First-principles data

orthorhombic Co₃O₅F (Pmn2₁, no. 31) / r2SCAN+U / Drude plasma energy ħΩ_p: 1.11 eV / rms electron group velocity at EF: 1.46 ×10⁵ m/s / ρλ: 61.1 ×10⁻¹⁶ Ω m² / smallest principal plasma frequency: 0.65 eV / maximum Drude plasma frequency: 1.53 eV / ρλ product along the best axis: 32.2 ×10⁻¹⁶ Ω m²
tetragonal ScRuZn intermetallic (I4mm, no. 107) / r2SCAN / L*: 73 / color coordinate a*: 7 / CIELAB yellow-blue coordinate b*: -2 / CIELAB chroma C*: 7